(101) surface of α-cristobalite SiO2 with 4.9 Q³ silanols/nm², band of the C-C stretch of CH3 bonded to C (one mode per cell) at the reacting site after the step O-SiMe3* + ZnEt2 → O-ZnEt* + SiMe3Et (earlier: SiMe3(NMe2) binds at O-H and loses NMe2 as HNMe2), supercell cross-section 1.6 nm²
functional: rev-vdW-DF2
remark: the product may have lower forms
average length of the bonds undergoing the stretching vibration: 1.537 Å